Computed values

Formula & Symmetry & Theory & Result \\
\hline
BaSrCuGeSi$_2$ & Fmmm, no. 69 & r²SCAN & formation enthalpy -0.55 eV per atom \\
CaCu$_2$Si & P6$_3$/mmc, no. 194 & r²SCAN & 3d orbital population per Cu atom (occupied states) 9.8; band center ε_3d − E$_F$ of occupied Cu states -3.69 eV; 3p orbital population per Si atom (occupied states) 3.9; band center ε_3p − E$_F$ of occupied Si states -3.32 eV \\